Crystal & System & Method & Remark & Result \\
\hline
distorted cubic TaN(100), bare & reaction Hf(OiPr)4 → Hf(OiPr)3* + OiPr* (Hf(OiPr)4 = tetraisopropoxohafnium), 1.54 nm² cell & optB88-vdW//r2SCAN+rVV10 & not checked against measurements; a structure isn't fully relaxed; its electronic state is in doubt; the ideal slab's distortion is peculiar to this cell & reaction energy with the products still adsorbed, referenced to the separated reactants -3.64 eV \\
monoclinic HfO₂(001) (aminated, bridging NH₂: 3.8 nm⁻², bridging OH: 3.8 nm⁻²) & reaction C6H6N* + H* → aniline at a full inhibitor layer of aniline (bound by aniline + NH2* → C6H6N* + NH3; 3.8 per nm²), 1.06 nm² cell & optB88-vdW//r2SCAN+rVV10 & r2SCAN+rVV10 missed its lab check on layers' densities and losses; the slab has a lower form & activation barrier 0.76 eV; reaction energy ΔE, products in the adsorbed state -0.12 eV; reaction energy to the separated products 1.64 eV; ΔE_des (gaseous product) 1.76 eV \\
hydroxylated monoclinic ZrO2(-111), with 4.5 bridging OH per nm² & tetrakis(dimethylamido)zirconium adsorbed on a full inhibitor layer of aniline (bound by aniline + OH* → C6H6N* + H2O; 2.3 per nm²), 1.33 nm² cell & r2SCAN+rVV10 & - & shortest distance from the molecule's H to the surface's Zr 2.49 Å; height of the precursor Zr atom above the topmost heavy atom of the undisturbed layer 1.7 Å; net Bader charge on the adsorbed molecule 0.02 e \\
SiOCH model surface of methylated a-SiO₂ (2.8 Si-CH₃/nm², 1.4 OH/nm²) & reaction O-H* + AlHMe2 → O-AlMe2* + H2 (AlHMe2 = hydridodimethylaluminium) at a full inhibitor layer of (dimethylamino)trimethylsilane (bound by SiMe3(NMe2) + H* → SiC3H9* + C2H7N; 0.7 per nm²), 1.45 nm² cell, gas at 10 Pa & transition-state theory on rev-vdW-DF2//r2SCAN+rVV10 & not checked against measurements; one patch of a glass that a learned potential made; the slab may have a lower form; with estimated vibrations & log10 of the net rate per site in s⁻¹ at 150 °C, ignoring competing reactions -6.8; log10 of the net rate per site in s⁻¹ at 250 °C, ignoring competing reactions -5.8; log10 of the net rate per site in s⁻¹ at 350 °C, ignoring competing reactions -5.1 \\
amorphous Al₂O₃ film surface with an areal OH density of 7.2/nm² & H2 adsorbed on a full inhibitor layer of butyltrihydroxysilane (bound by Si(nBu)(OH)3 + OH* → SiC4H11O3* + H2O; 3.6 per nm²), 1.11 nm² cell & rev-vdW-DF2//r2SCAN+rVV10 & r2SCAN+rVV10 missed its lab check on layers' densities and losses; one patch of a glass that a learned potential made; the slab has a lower form & adsorption energy for molecular (undissociated) adsorption, negative if favourable -0.01 eV \\
bare TiN(100) surface & reaction C3H7Cl2Si* + H2 → C3H8Cl2Si + H* at a full inhibitor layer of trichloro(propyl)silane (bound by Si(nPr)Cl3 → SiC3H7Cl2* + Cl*; 1.7 per nm²), 1.78 nm² cell, gas at 10 Pa & transition-state theory on rev-vdW-DF2//r2SCAN+rVV10 & r2SCAN+rVV10 missed its lab check on layers' densities and losses; the loss may only thin the layer & log10 of the net rate per site in s⁻¹ at 150 °C, ignoring competing reactions -15.3; log10 of the net rate per site in s⁻¹ at 250 °C, ignoring competing reactions -10.9; log10 of the net rate per site in s⁻¹ at 350 °C, ignoring competing reactions -7.9; log10 of the net rate per site in s⁻¹ at 450 °C, ignoring competing reactions -5.8 \\
β-Si3N4(0001) with 6.0 OH and 6.0 NH per nm², carrying the product of O-H* + Ru(EtCp)(NC4H4) → O-Ru(EtCp)* + pyrrole & reaction Ru(EtCp)* + H2 → RuH* + EtCpH, 1.50 nm² cell, gas at 10 Pa & transition-state theory on HSE06-D3(BJ)//r2SCAN+rVV10 & not checked against measurements; a spin crossing wasn't calculated; other bonds change too; the saddle may be that of another motion; the slab has a lower form; with estimated vibrations & log10 of the net rate per site in s⁻¹ at 150 °C, ignoring competing reactions -44.3; log10 of the net rate per site in s⁻¹ at 250 °C, ignoring competing reactions -35.3; log10 of the net rate per site in s⁻¹ at 350 °C, ignoring competing reactions -29.2; log10 of the net rate per site in s⁻¹ at 450 °C, ignoring competing reactions -24.8 \\
bare (111) face of copper & reaction Mo(PhEt)2 → MoC8H10* + C8H10* (Mo(PhEt)2 = bis(ethylbenzene)molybdenum), 1.48 nm² cell, gas at 10 Pa & transition-state theory on optB88-vdW//r2SCAN+rVV10 & r2SCAN+rVV10 missed its lab check on sticking probabilities; a by-product's leaving isn't counted; a structure isn't fully relaxed; crowded by its periodic images; the adsorbed molecule is an ion; the path was followed in a higher electronic state; the product can fall back, so it assumes a further step that takes 1 s; the saddle may be that of another motion; with estimated vibrations & log10 of the net rate per site in s⁻¹ at 150 °C, ignoring competing reactions -5.3; log10 of the net rate per site in s⁻¹ at 250 °C, ignoring competing reactions -1.9; log10 of the net rate per site in s⁻¹ at 350 °C, ignoring competing reactions -1.5; log10 of the net rate per site in s⁻¹ at 450 °C, ignoring competing reactions -2.8 \\
hydroxylated rutile-type SnO₂(110) with 4.7 μ1-OH and 4.7 μ2-OH per nm² & reaction O-[C3H9Si]* + MoCl5 → O-MoCl4* + [C3H9Si]Cl at a full inhibitor layer of (dimethylamino)trimethylsilane (bound by SiMe3(NMe2) + H* → SiC3H9* + C2H7N; 2.3 per nm²), less one molecule per cell,, 1.29 nm² cell & optB88-vdW//r2SCAN+rVV10 & not checked against measurements; sensitive to the slab's thickness & reaction energy with the products still adsorbed, referenced to the separated reactants -1.44 eV; reaction energy from the separated reactants to the separated products -0.56 eV \\
amorphous MoO3 with 4.1 OH per nm² (a model of molybdenum's native oxide), carrying the product of O-H* + MoCl5 → O-MoCl4* + HCl (with that O pulled off the surface) & reaction MoOCl4* + H2 → MoHOCl3* + HCl, 1.46 nm² cell & r2SCAN+rVV10 & not checked against measurements; an approximate top, which may be no true saddle; one patch of a glass that a learned potential made; the precursor's own reaction is doubtful & transition-state energy referenced to the reactants at infinite separation 1.24 eV \\
OH-covered wurtzite CoO(0001) (5.7 bridging OH/nm²) as a model for the native oxide on Co & reaction Ru(PhEt)(Et-chd) → Ru(PhEt)* + Et-chd (Ru(PhEt)(Et-chd) = (1-ethyl-1,4-cyclohexadiene)(ethylbenzene)ruthenium), 1.40 nm² cell & rev-vdW-DF2//r2SCAN+rVV10 & r2SCAN+rVV10 missed its lab check on barriers; a lower path may exist; crowded by its periodic images; this method nearly closes the oxide's gap & activation barrier from the adsorbed state 1.14 eV \\
Si(100)-(2×1), with one H on each dimer atom & reaction NiCp2 → NiC10H10* (in which the surface's Si-Si bond parts; NiCp2 = bis(cyclopentadienyl)nickel), 1.18 nm² cell & optB88-vdW//r2SCAN+rVV10 & not checked against measurements & reaction energy with the products still adsorbed, referenced to the separated reactants -1.18 eV \\
bare (0001) face of ruthenium & reaction Ru(EtCp)2 → C14H17Ru* + H* (by C-H scission; Ru(EtCp)2 = bis(ethylcyclopentadienyl)ruthenium) at a full inhibitor layer of 1,3-diisopropylimidazol-2-ylidene (bound by IiPr → C9H15N2* + ½ H2; 1.9 per nm²), 1.57 nm² cell, gas at 10 Pa & transition-state theory on r2SCAN+rVV10 & not checked against measurements; with estimated vibrations & Arrhenius activation energy of the reaction from the adsorbed state at 250 °C 0.91 eV; log₁₀ of the Arrhenius prefactor for the surface reaction starting from the adsorbed state, in s⁻¹, at 250 °C 12.8; common logarithm of the forward reaction rate coefficient (per second, from the adsorbed state) at 250 °C 4.1; log10(k_rev/s⁻¹) at 250 °C 8.6; base-10 logarithm of the reactive sticking coefficient, 250 °C -8.8 \\
bare Mo(110) & triisobutylaluminium adsorbed on a full inhibitor layer of aniline (bound by aniline → C6H6N* + ½ H2; 2.6 per nm²), less one molecule per cell,, 1.54 nm² cell & rev-vdW-DF2//r2SCAN+rVV10 & not checked against measurements & adsorption energy for molecular (undissociated) adsorption, negative if favourable -1.59 eV \\
bare W(110) & tricarbonyl(cycloheptatriene)molybdenum adsorbed on a full inhibitor layer of butanethiol (bound by BuSH → C4H9S* + ½ H2; 6.1 per nm²), 1.48 nm² cell & transition-state theory on optB88-vdW//r2SCAN+rVV10 & not checked against measurements; its electronic state is in doubt; with estimated vibrations & log10 k_des (k_des in s⁻¹) for desorption of the intact molecule at 150 °C 12.4 \\
Si(100)-(2×1), with one H on each dimer atom versus amorphous SiO2 with 4.1 OH per nm² & initial uptake of SnCl4 with no inhibitor, precursor at 10 Pa & transition-state theory on optB88-vdW//r2SCAN+rVV10 (no better than guessing on published processes) & r2SCAN+rVV10 missed its lab check on sticking probabilities; first steps on ideal surfaces, not a film's selectivity; one patch of a glass that a learned potential made; the limits are for a further step that takes 1 s or no time; the slab has a lower form; this approach missed its lab check on selectivity; uptake on H-terminated Si is rough; uptake on SiO2 may be too low & lower limit of the log10 uptake rate ratio (H-terminated Si/SiO₂) at 250 °C -5.3 \\